Within LAK on r2SCAN geometries, an In atom (neighbours O at 2.05, 2.11, 2.12, 2.16 and 2.23 Å; nearest metal In at 3.28 Å; 4.94 Å from the defect) at an O vacancy (charge +1; the missing O was bonded to 1 In and 2 Zn; nearest metals In at 1.9 Å, Zn at 2.4 Å, Zn at 2.7 Å, Ga at 3.2 Å and Ga at 3.4 Å) in amorphous InGaZnO4 of low density (4.75 g/cm³) (remark: not checked against measurements; a learned potential made the glass; the isotropic part lacks core polarization; this form is never the stable one in HSE06) is found to have an isotropic ¹¹⁵In hyperfine coupling of 153 MHz, a principal ¹¹⁵In hyperfine value (smallest in size) of 152 MHz, a principal ¹¹⁵In hyperfine value (middle in size) of 153 MHz and a principal ¹¹⁵In hyperfine value (largest in size) of 155 MHz.

An In atom (neighbours O at 2.05, 2.14, 2.18, 2.18, 2.25 and 2.51 Å; nearest metal Ga at 2.93 Å; 5.22 Å from the defect) at an O vacancy holding one H (charge 0; as H on metal; the missing O was bonded to 3 Ga; nearest metals Ga at 1.9 Å, Ga at 1.9 Å, Ga at 2.0 Å, Ga at 3.3 Å and Ga at 3.3 Å) in amorphous In-Ga-Zn oxide (In:Ga:Zn = 1:3:2) was studied in HSE06 on r2SCAN geometries (remark: not checked against measurements; a learned potential made the glass; it may ionize in a larger cell; this method's Ga and In couplings were 30 to 70% too small in two measured radicals; the isotropic part lacks core polarization; this form is never the stable one in HSE06), where its isotropic ¹¹⁵In hyperfine coupling equals 270 MHz, its principal ¹¹⁵In hyperfine value (smallest in size) equals 266 MHz, its principal ¹¹⁵In hyperfine value (middle in size) equals 267 MHz and its principal ¹¹⁵In hyperfine value (largest in size) equals 278 MHz.

An In atom (neighbours O at 2.09, 2.18, 2.22, 2.22, 2.22 and 2.41 Å; nearest metal Ga at 3.26 Å; 6.27 Å from the defect) at an O vacancy holding one H (charge 0; as H on metal; the missing O was bonded to 1 In, 1 Ga and 1 Zn; nearest metals Zn at 1.9 Å, Ga at 1.9 Å, In at 2.2 Å, Ga at 3.3 Å and Ga at 3.8 Å) in amorphous oxide with a metal composition of In:Ga:Zn = 3:2:1 was studied in r2SCAN (remark: not checked against measurements; a learned potential made the glass; this method's Ga and In couplings were 30 to 70% too small in two measured radicals; the isotropic part lacks core polarization; this form is never the stable one in HSE06), where its isotropic ¹¹⁵In hyperfine coupling equals 107 MHz, its principal ¹¹⁵In hyperfine value (smallest in size) equals 103 MHz, its principal ¹¹⁵In hyperfine value (middle in size) equals 104 MHz and its principal ¹¹⁵In hyperfine value (largest in size) equals 113 MHz.

An In atom (neighbours O at 2.11, 2.16, 2.18 and 2.28 Å; nearest metal In at 3.16 Å; 3.2 Å from the defect) with the most spin in its sphere at an O vacancy (charge +1; the missing O was bonded to 2 In and 2 Zn; nearest metals In at 2.0 Å, Zn at 2.2 Å, Zn at 2.6 Å, In at 3.2 Å and In at 3.5 Å) in amorphous oxide with a metal composition of In:Ga:Zn = 4:2:3 was studied in r2SCAN (remark: not checked against measurements; a learned potential made the glass; it may ionize in a larger cell; this method's Ga and In couplings were 30 to 70% too small in two measured radicals; the isotropic part lacks core polarization; this form is never the stable one in HSE06), where its isotropic ¹¹⁵In hyperfine coupling equals 3645 MHz, its principal ¹¹⁵In hyperfine value (smallest in size) equals 3608 MHz, its principal ¹¹⁵In hyperfine value (middle in size) equals 3617 MHz and its principal ¹¹⁵In hyperfine value (largest in size) equals 3711 MHz.

An In atom (neighbours O at 2.05, 2.09, 2.21, 2.23 and 2.35 Å; nearest metal Ga at 2.97 Å; 5.24 Å from the defect) at an O vacancy holding one H (charge 0; as H on metal; the missing O was bonded to 1 In, 2 Ga and 1 Zn; nearest metals Ga at 1.7 Å, In at 1.8 Å, Ga at 2.1 Å, Zn at 2.6 Å and Zn at 3.6 Å) in amorphous oxide with a metal composition of In:Ga:Zn = 1:2:1 was studied in r2SCAN (remark: not checked against measurements; a learned potential made the glass; this method's Ga and In couplings were 30 to 70% too small in two measured radicals; the isotropic part lacks core polarization; this form is never the stable one in HSE06), where its isotropic ¹¹⁵In hyperfine coupling equals 163 MHz, its principal ¹¹⁵In hyperfine value (smallest in size) equals 159 MHz, its principal ¹¹⁵In hyperfine value (middle in size) equals 160 MHz and its principal ¹¹⁵In hyperfine value (largest in size) equals 169 MHz.

Within r2SCAN, an In atom (neighbours O at 2.04, 2.05, 2.05 and 2.09 Å; nearest metal Zn at 3.24 Å; 4.51 Å from the defect) at an O vacancy (charge +1; the missing O was bonded to 1 In, 1 Ga and 2 Zn; nearest metals Ga at 1.7 Å, Zn at 2.3 Å, In at 2.4 Å, Zn at 2.5 Å and Zn at 3.3 Å) in amorphous In-Ga-Zn oxide (In:Ga:Zn = 4:1:1) (remark: not checked against measurements; a learned potential made the glass; it may ionize in a larger cell; this method's Ga and In couplings were 30 to 70% too small in two measured radicals; the isotropic part lacks core polarization; this form is never the stable one in HSE06) is found to have an isotropic ¹¹⁵In hyperfine coupling of 53.0 MHz, a principal ¹¹⁵In hyperfine value (smallest in size) of 51.6 MHz, a principal ¹¹⁵In hyperfine value (middle in size) of 51.8 MHz and a principal ¹¹⁵In hyperfine value (largest in size) of 55.7 MHz.

Within LAK on r2SCAN geometries, an In atom (neighbours O at 2.07, 2.07, 2.08 and 2.15 Å; nearest metal In at 3.11 Å; 2.02 Å from the defect) at an O vacancy (charge +1; the missing O was bonded to 2 In and 2 Zn; nearest metals Zn at 2.0 Å, In at 2.0 Å, In at 2.1 Å, Zn at 2.2 Å and Zn at 3.1 Å) in amorphous oxide with a metal composition of In:Ga:Zn = 5:1:6 (remark: not checked against measurements; a learned potential made the glass; it may ionize in a larger cell; the isotropic part lacks core polarization; this form is never the stable one in HSE06) is found to have an isotropic ¹¹⁵In hyperfine coupling of 238 MHz, a principal ¹¹⁵In hyperfine value (smallest in size) of 223 MHz, a principal ¹¹⁵In hyperfine value (middle in size) of 226 MHz and a principal ¹¹⁵In hyperfine value (largest in size) of 266 MHz.

Within LAK on r2SCAN geometries, an In atom (neighbours O at 2.07, 2.09, 2.20, 2.23, 2.26 and 2.30 Å; nearest metal In at 3.17 Å; 2.73 Å from the defect) at interstitial H (charge 0; as H on metal; nearest metals Zn at 1.7 Å, In at 2.5 Å, Ga at 2.6 Å, In at 2.7 Å and In at 2.7 Å) in amorphous In-Ga-Zn oxide (In:Ga:Zn = 2:1:1) (remark: a learned potential made the glass; the isotropic part lacks core polarization; this form is never the stable one in HSE06) is found to have an isotropic ¹¹⁵In hyperfine coupling of -48.2 MHz, a principal ¹¹⁵In hyperfine value (smallest in size) of -46.8 MHz, a principal ¹¹⁵In hyperfine value (middle in size) of -48.1 MHz and a principal ¹¹⁵In hyperfine value (largest in size) of -49.8 MHz.

An In atom (neighbours O at 2.08, 2.09, 2.18, 2.20 and 2.31 Å; H at 2.02 Å; nearest metal Zn at 3.00 Å; 2.02 Å from the defect) at interstitial H (charge 0; as H on metal; nearest metals Zn at 1.7 Å, In at 2.0 Å, Zn at 2.8 Å, Zn at 2.9 Å and Zn at 3.0 Å) in amorphous In-Ga-Zn oxide (In:Ga:Zn = 2:1:3) was studied in r2SCAN (remark: a learned potential made the glass; the structure isn't a minimum in HSE06; this method's Ga and In couplings were 30 to 70% too small in two measured radicals; the isotropic part lacks core polarization; this form is never the stable one in HSE06), where its isotropic ¹¹⁵In hyperfine coupling equals -121 MHz, its principal ¹¹⁵In hyperfine value (smallest in size) equals -82.0 MHz, its principal ¹¹⁵In hyperfine value (middle in size) equals -138 MHz and its principal ¹¹⁵In hyperfine value (largest in size) equals -143 MHz.

An In atom (neighbours O at 2.09, 2.09, 2.13, 2.16 and 2.21 Å; nearest metal Ga at 3.11 Å; 3.81 Å from the defect) at an O vacancy (charge +1; the missing O was bonded to 4 In; nearest metals In at 2.2 Å, In at 2.3 Å, In at 2.3 Å, Ga at 3.3 Å and Ga at 3.6 Å) in amorphous In-Ga mixed oxide with a molar In-to-Ga ratio of 1:2 was studied in LAK on r2SCAN geometries (remark: not checked against measurements; a learned potential made the glass; it may ionize in a larger cell; the isotropic part lacks core polarization; this form is never the stable one in HSE06), where its isotropic ¹¹⁵In hyperfine coupling equals 100 MHz, its principal ¹¹⁵In hyperfine value (smallest in size) equals 99.0 MHz, its principal ¹¹⁵In hyperfine value (middle in size) equals 99.0 MHz and its principal ¹¹⁵In hyperfine value (largest in size) equals 102 MHz.

An In atom (neighbours O at 2.14, 2.16, 2.18, 2.30, 2.39 and 2.54 Å; nearest metal In at 3.04 Å; 4.88 Å from the defect) at an O vacancy (charge +1; the missing O was bonded to 3 In and 1 Ga; nearest metals In at 2.0 Å, In at 2.2 Å, In at 2.3 Å, Ga at 2.9 Å and Zn at 3.2 Å) in amorphous oxide with a metal composition of In:Ga:Zn = 3:1:2 was studied in HSE06 on r2SCAN geometries (remark: not checked against measurements; a learned potential made the glass; this method's Ga and In couplings were 30 to 70% too small in two measured radicals; the isotropic part lacks core polarization; this form is never the stable one in HSE06), where its isotropic ¹¹⁵In hyperfine coupling equals 52.3 MHz, its principal ¹¹⁵In hyperfine value (smallest in size) equals 51.8 MHz, its principal ¹¹⁵In hyperfine value (middle in size) equals 52.2 MHz and its principal ¹¹⁵In hyperfine value (largest in size) equals 52.8 MHz.

An In atom (neighbours O at 2.09, 2.11, 2.20, 2.25 and 2.32 Å; H at 2.00 Å; nearest metal In at 2.98 Å; 2.0 Å from the defect) at an O vacancy holding one H (charge 0; as H on metal; the missing O was bonded to 1 In and 2 Ga; nearest metals Ga at 1.8 Å, Ga at 1.9 Å, In at 2.2 Å, Ga at 3.5 Å and Ga at 3.8 Å) in amorphous oxide with a metal composition of In:Ga:Zn = 2:3:1 was studied in r2SCAN (remark: not checked against measurements; a learned potential made the glass; this method's Ga and In couplings were 30 to 70% too small in two measured radicals; the isotropic part lacks core polarization; this form is never the stable one in HSE06), where its isotropic ¹¹⁵In hyperfine coupling equals -111 MHz, its principal ¹¹⁵In hyperfine value (smallest in size) equals -104 MHz, its principal ¹¹⁵In hyperfine value (middle in size) equals -113 MHz and its principal ¹¹⁵In hyperfine value (largest in size) equals -117 MHz.

An In atom (neighbours O at 2.08, 2.10, 2.17, 2.21 and 2.22 Å; nearest metal Zn at 2.92 Å; 1.98 Å from the defect) at an O vacancy (charge +1; the missing O was bonded to 3 In; nearest metals In at 2.0 Å, In at 2.0 Å, In at 2.3 Å, Zn at 3.4 Å and Zn at 3.5 Å) in amorphous In-Zn mixed oxide with a molar In-to-Zn ratio of 5:1 was studied in HSE06 on r2SCAN geometries (remark: not checked against measurements; a learned potential made the glass; it may ionize in a larger cell; this method's Ga and In couplings were 30 to 70% too small in two measured radicals; the isotropic part lacks core polarization; this form is never the stable one in HSE06), where its isotropic ¹¹⁵In hyperfine coupling equals 273 MHz, its principal ¹¹⁵In hyperfine value (smallest in size) equals 261 MHz, its principal ¹¹⁵In hyperfine value (middle in size) equals 262 MHz and its principal ¹¹⁵In hyperfine value (largest in size) equals 297 MHz.

Within HSE06 on r2SCAN geometries, an In atom (neighbours O at 2.06, 2.08, 2.19 and 2.43 Å; nearest metal Zn at 3.11 Å; 2.04 Å from the defect) with the most spin in its sphere at an O vacancy (charge +1; the missing O was bonded to 1 In and 2 Zn; nearest metals Zn at 1.9 Å, In at 2.0 Å, Zn at 2.4 Å, Zn at 2.8 Å and In at 3.4 Å) in amorphous oxide with a metal composition of In:Ga:Zn = 1:1:2 (remark: not checked against measurements; a learned potential made the glass; this method's Ga and In couplings were 30 to 70% too small in two measured radicals; the isotropic part lacks core polarization; this form is never the stable one in HSE06) is found to have an isotropic ¹¹⁵In hyperfine coupling of 2891 MHz, a principal ¹¹⁵In hyperfine value (smallest in size) of 2811 MHz, a principal ¹¹⁵In hyperfine value (middle in size) of 2817 MHz and a principal ¹¹⁵In hyperfine value (largest in size) of 3045 MHz.

Within LAK on r2SCAN geometries, an In atom (neighbours O at 2.11, 2.14, 2.16 and 2.21 Å; nearest metal In at 2.90 Å; 2.14 Å from the defect) with the most spin in its sphere at an O vacancy holding one H (charge 0; as H on metal; the missing O was bonded to 2 In and 1 Ga; nearest metals In at 2.0 Å, In at 2.1 Å, In at 3.4 Å, In at 3.5 Å and In at 3.7 Å) in amorphous In-Ga mixed oxide with a molar In-to-Ga ratio of 3:1 (remark: not checked against measurements; a learned potential made the glass; the isotropic part lacks core polarization; this form is never the stable one in HSE06) is found to have an isotropic ¹¹⁵In hyperfine coupling of 2520 MHz, a principal ¹¹⁵In hyperfine value (smallest in size) of 2446 MHz, a principal ¹¹⁵In hyperfine value (middle in size) of 2449 MHz and a principal ¹¹⁵In hyperfine value (largest in size) of 2667 MHz.

An In atom (neighbours O at 2.06, 2.09, 2.11, 2.13 and 2.16 Å; nearest metal In at 3.20 Å; 2.17 Å from the defect) at an O vacancy (charge +1; the missing O was bonded to 2 In, 1 Ga and 1 Zn; nearest metals Ga at 1.6 Å, In at 2.2 Å, In at 2.3 Å, Zn at 2.6 Å and Ga at 3.2 Å) in amorphous oxide with a metal composition of In:Ga:Zn = 3:1:1 was studied in LAK on r2SCAN geometries (remark: not checked against measurements; a learned potential made the glass; the structure isn't a minimum in HSE06; it may ionize in a larger cell; the isotropic part lacks core polarization; this form is never the stable one in HSE06), where its isotropic ¹¹⁵In hyperfine coupling equals 60.0 MHz, its principal ¹¹⁵In hyperfine value (smallest in size) equals 55.0 MHz, its principal ¹¹⁵In hyperfine value (middle in size) equals 57.0 MHz and its principal ¹¹⁵In hyperfine value (largest in size) equals 68.0 MHz.

Within LAK on r2SCAN geometries, an In atom (neighbours O at 2.07, 2.09, 2.17, 2.18 and 2.30 Å; nearest metal In at 3.14 Å; 5.12 Å from the defect) at an O vacancy holding one H (charge 0; as H on metal; the missing O was bonded to 3 In; nearest metals In at 1.6 Å, In at 2.1 Å, In at 2.4 Å, In at 3.1 Å and In at 3.8 Å) in In2O3 with an amorphous structure (remark: not checked against measurements; a learned potential made the glass; the isotropic part lacks core polarization; this form is never the stable one in HSE06) is found to have an isotropic ¹¹⁵In hyperfine coupling of 100 MHz, a principal ¹¹⁵In hyperfine value (smallest in size) of 96.0 MHz, a principal ¹¹⁵In hyperfine value (middle in size) of 97.0 MHz and a principal ¹¹⁵In hyperfine value (largest in size) of 106 MHz.

Within r2SCAN, an In atom (neighbours O at 2.07, 2.09, 2.16, 2.21 and 2.34 Å; nearest metal Zn at 3.21 Å; 2.28 Å from the defect) at an O vacancy (charge +1; the missing O was bonded to 2 In and 2 Zn; nearest metals In at 1.8 Å, In at 2.3 Å, Zn at 2.5 Å, Zn at 2.9 Å and Zn at 2.9 Å) in amorphous In-Zn mixed oxide with a molar In-to-Zn ratio of 1:3 (remark: not checked against measurements; a learned potential made the glass; it may ionize in a larger cell; this method's Ga and In couplings were 30 to 70% too small in two measured radicals; the isotropic part lacks core polarization; this form is never the stable one in HSE06) is found to have an isotropic ¹¹⁵In hyperfine coupling of 463 MHz, a principal ¹¹⁵In hyperfine value (smallest in size) of 452 MHz, a principal ¹¹⁵In hyperfine value (middle in size) of 454 MHz and a principal ¹¹⁵In hyperfine value (largest in size) of 484 MHz.

Within HSE06 on r2SCAN geometries, an In atom (neighbours O at 2.07, 2.10, 2.15, 2.16 and 2.17 Å; nearest metal Zn at 2.97 Å; 5.2 Å from the defect) at an O vacancy (charge +1; the missing O was bonded to 2 In and 2 Zn; nearest metals Zn at 2.0 Å, Zn at 2.0 Å, In at 2.5 Å, In at 2.7 Å and Zn at 2.8 Å) in amorphous oxide with a metal composition of In:Ga:Zn = 5:1:3 (remark: not checked against measurements; a learned potential made the glass; it may ionize in a larger cell; this method's Ga and In couplings were 30 to 70% too small in two measured radicals; the isotropic part lacks core polarization; this form is never the stable one in HSE06) is found to have an isotropic ¹¹⁵In hyperfine coupling of 95.0 MHz, a principal ¹¹⁵In hyperfine value (smallest in size) of 93.0 MHz, a principal ¹¹⁵In hyperfine value (middle in size) of 93.0 MHz and a principal ¹¹⁵In hyperfine value (largest in size) of 100 MHz.

An In atom (neighbours O at 2.06, 2.12, 2.17, 2.20, 2.35 and 2.43 Å; nearest metal In at 3.25 Å; 5.93 Å from the defect) at an O vacancy holding one H (charge 0; as H on metal; the missing O was bonded to 4 In; nearest metals In at 1.9 Å, In at 2.3 Å, Zn at 2.6 Å, In at 2.8 Å and In at 2.9 Å) in amorphous oxide with a metal composition of In:Ga:Zn = 10:1:1 was studied in HSE06 on r2SCAN geometries (remark: not checked against measurements; a learned potential made the glass; it may ionize in a larger cell; this method's Ga and In couplings were 30 to 70% too small in two measured radicals; the isotropic part lacks core polarization; this form is never the stable one in HSE06), where its isotropic ¹¹⁵In hyperfine coupling equals 98.0 MHz, its principal ¹¹⁵In hyperfine value (smallest in size) equals 95.0 MHz, its principal ¹¹⁵In hyperfine value (middle in size) equals 95.0 MHz and its principal ¹¹⁵In hyperfine value (largest in size) equals 104 MHz.

Within r2SCAN, an In atom (neighbours O at 2.06, 2.08, 2.10, 2.19 and 2.23 Å; nearest metal Zn at 3.20 Å; 4.65 Å from the defect) at an O vacancy (charge +1; the missing O was bonded to 1 In and 3 Zn; nearest metals Zn at 1.9 Å, Zn at 2.4 Å, In at 2.4 Å, Zn at 2.5 Å and In at 3.3 Å) in amorphous In-Zn mixed oxide with a molar In-to-Zn ratio of 2:1 (remark: not checked against measurements; a learned potential made the glass; this method's Ga and In couplings were 30 to 70% too small in two measured radicals; the isotropic part lacks core polarization; this form is never the stable one in HSE06) is found to have an isotropic ¹¹⁵In hyperfine coupling of -34.3 MHz, a principal ¹¹⁵In hyperfine value (smallest in size) of -33.9 MHz, a principal ¹¹⁵In hyperfine value (middle in size) of -34.3 MHz and a principal ¹¹⁵In hyperfine value (largest in size) of -34.7 MHz.

Within LAK on r2SCAN geometries, an In atom (neighbours O at 2.06, 2.08, 2.15, 2.18 and 2.40 Å; nearest metal Zn at 3.03 Å; 3.04 Å from the defect) at interstitial H (charge 0; as H on metal; nearest metals Zn at 2.2 Å, In at 2.5 Å, In at 2.6 Å, In at 2.9 Å and Zn at 3.0 Å) in amorphous In-Zn mixed oxide with a molar In-to-Zn ratio of 1:2 (remark: a learned potential made the glass; the structure isn't a minimum in HSE06; the isotropic part lacks core polarization; this form is never the stable one in HSE06) is found to have an isotropic ¹¹⁵In hyperfine coupling of -45.3 MHz, a principal ¹¹⁵In hyperfine value (smallest in size) of -44.0 MHz, a principal ¹¹⁵In hyperfine value (middle in size) of -44.9 MHz and a principal ¹¹⁵In hyperfine value (largest in size) of -47.1 MHz.

Within HSE06 on r2SCAN geometries, an In atom (neighbours O at 2.14, 2.16, 2.19, 2.30, 2.37 and 2.40 Å; nearest metal Zn at 3.27 Å; 4.62 Å from the defect) at an O vacancy (charge +1; the missing O was bonded to 2 In and 1 Zn; nearest metals In at 1.9 Å, In at 2.0 Å, Zn at 2.1 Å, Zn at 3.4 Å and Zn at 3.4 Å) in amorphous In-Zn oxide (In:Zn = 1:1) (remark: not checked against measurements; a learned potential made the glass; it may ionize in a larger cell; this method's Ga and In couplings were 30 to 70% too small in two measured radicals; the isotropic part lacks core polarization; this form is never the stable one in HSE06) is found to have an isotropic ¹¹⁵In hyperfine coupling of 78.9 MHz, a principal ¹¹⁵In hyperfine value (smallest in size) of 78.0 MHz, a principal ¹¹⁵In hyperfine value (middle in size) of 78.1 MHz and a principal ¹¹⁵In hyperfine value (largest in size) of 80.6 MHz.